First-principles data

With r2SCAN meta-GGA, we obtain for Ti2MnPt intermetallic in Fm-3m, no. 225 a states at the Fermi level of 0.99 per eV per atom.

Calculations on Yb3P2S8 in P-3m1, no. 164 with r2SCAN+rVV10 yield a states at the Fermi level of 0.50 per eV per atom.